Computed values

## Nb2Ni9Au (P4/mmm)
r2SCAN results
states at the Fermi level: 0.27 per eV per atom

## Rb2TcBr5Cl (No. 107)
r2SCAN+rVV10 results
hole mass (in the ab plane): 1.5 m_e
hole mass (along c): 3.5 m_e

## Li8CeO6 (R-3)
r2SCAN results
gap slope with pressure: 26.0 meV/GPa
computed gap slope with log volume: -2.21 eV
computed least direct gap slope with log volume: -2.21 eV
hydrostatic bulk modulus: 84.7 GPa

## Mg2MnSbO6 (P21/m)
r2SCAN+U results
electrons per atom (filled shells, Mn 3d): 4.9
band centre from the valence band top (filled shells, Mn 3d): -3.67 eV
electrons per atom (filled shells, Sb 5s): 0.7
band centre from the valence band top (filled shells, Sb 5s): -9.03 eV
electrons per atom (filled shells, Sb 5p): 1.1
band centre from the valence band top (filled shells, Sb 5p): -5.77 eV

## MgCN2 (R-3m)
r2SCAN results
field gradient Vzz (Mg): 0.57 ×10²¹ V/m²
field gradient's asymmetry (Mg): 0.00
quadrupole coupling size (Mg): 2.75 MHz
highest NQR line (Mg): 0.825 MHz
field gradient Vzz (C): -4.53 ×10²¹ V/m²
field gradient's asymmetry (C): 0.00

## Mn6Ni16P7 (No. 225)
r2SCAN results
colour CIELAB (L*): 78
colour CIELAB (a*): 1
colour CIELAB (b*): 1
colour CIELAB (C*): 1

## Sc3PbC (No. 221)
r2SCAN results
mean Bader charge (Sc): 1.52 e
mean Bader charge (Pb): -2.16 e
mean Bader charge (C): -2.41 e

## Cu2Cr3NbS8 (No. 5)
r2SCAN results
net moment: 0.00 μB/atom

## BaCoPuO6 (No. 163)
r2SCAN+U results
hole mass (in the ab plane): 2.7 m_e
hole mass (along c): 1.9 m_e

## C2H6BiN9OS (No. 2)
r2SCAN+rVV10 results
energy above hull: 437 meV/atom
cohesive energy: 3.95 eV/atom
density: 3.03 g/cm³
formation energy with spin-orbit coupling: 0.124 eV/atom

## Rb3HgNp3S8 (No. 12)
r2SCAN+rVV10 results
states at the Fermi level per eV per atom of its element (Hg 5d): 0.010
states at the Fermi level per eV per atom of its element (Np 6d): 0.062
states at the Fermi level per eV per atom of its element (Np 5f): 1.24
states at the Fermi level per eV per atom of its element (S 3p): 0.062

## U3Si2 (triuranium disilicide) (No. 127)
r2SCAN results
states at the Fermi level per eV per atom of its element (U 6d): 0.61
states at the Fermi level per eV per atom of its element (U 5f): 1.15
states at the Fermi level per eV per atom of its element (Si 3p): 0.19

## NbMnGe (No. 189)
r2SCAN results
interband ε2 (0.5 eV): 45
interband ε2 (0.75 eV): 36
interband ε2 (1 eV): 36
interband ε2 (1.25 eV): 33
interband ε2 (1.5 eV): 29
interband ε2 (2 eV): 19

## Ba3Zn2P4 (No. 12)
r2SCAN+rVV10 results
bulk modulus: 52 GPa

## CrFeAl (No. 107)
r2SCAN results
volume: 12.6 Å³/atom

## ordered Cs0.5Rb0.5CoCl3 (No. 15)
r2SCAN+U+rVV10 results
volume: 33.3 Å³/atom

## ErOsB2 (No. 62)
r2SCAN results
unscreened plasma energy of free electrons: 2.00 eV
least unscreened plasma energy over polarisations: 1.78 eV
lowest plasmon: 20.95 eV
sunlight absorbed by an opaque piece: 52 %
daylight through a 10 nm film: 24 %
width of hyperbolic range: 0.00 eV

## Ag3MnCl7 (No. 8)
r2SCAN+U+rVV10 results
mean Bader basin volume (Ag): 19.4 Å³
mean Bader basin volume (Mn): 9.6 Å³
mean Bader basin volume (Cl): 27.5 Å³

## InGeTe3 (No. 148)
r2SCAN+rVV10 results
mean Bader basin volume (In): 20.2 Å³
mean Bader basin volume (Ge): 19.8 Å³
mean Bader basin volume (Te): 39.7 Å³

## Pd6GeAs2 (No. 189)
r2SCAN results
permittivity at 633 nm (ε1): -0.52
permittivity at 633 nm (ε2): 28

## NbSe4 (No. 124)
r2SCAN results
width of hyperbolic range: 0.33 eV
mean interband ε2 from 800 to 2500 nm: 4.8

## Pd8In2Sn (No. 12)
r2SCAN results
states at the Fermi level per eV per atom of its element (Pd 4d): 0.33
states at the Fermi level per eV per atom of its element (In 5s): 0.093
states at the Fermi level per eV per atom of its element (In 5p): 0.38
states at the Fermi level per eV per atom of its element (Sn 5s): 0.10
states at the Fermi level per eV per atom of its element (Sn 5p): 0.43

## K2MgRuH6 (No. 164)
r2SCAN results
energy above hull: 0.0 meV/atom
cohesive energy: 2.78 eV/atom
density: 2.34 g/cm³

## MgZr (No. 164)
r2SCAN results
plasma frequency: 3.48 eV
rms Fermi velocity: 4.41 ×10⁵ m/s
resistivity times mean free path: 20.0 ×10⁻¹⁶ Ω m²
lowest plasma frequency: 3.03 eV
highest plasma frequency: 3.68 eV
resistivity times mean free path along best axis: 17.2 ×10⁻¹⁶ Ω m²